Calculated properties

According to transition-state theory on r2SCAN+rVV10 (no better than guessing on published processes), the initial uptake of MoCl5 after the inhibitor 1-octanethiol (100 Pa; a full layer wherever it stays) on clean (110) surface of molybdenum in comparison with amorphous SiO2 bearing 4.1 OH per square nanometer (at 10 Pa precursor) (remark: this method missed its lab check on sticking probabilities; first steps on ideal surfaces, not a film's selectivity; one patch of a glass that a learned potential made; the slab has a lower form; this approach missed its lab check on selectivity; uptake on Mo(110) is rough; uptake on SiO2 may be too low) has a log10 of the uptake rate ratio of Mo(110) to SiO2 at 250 °C of -18.2, a log10 of the uptake rate ratio of Mo(110) to SiO2 at 400 °C of -14.2 and a log10 of the uptake rate ratio of Mo(110) to SiO2 at 550 °C of -11.7.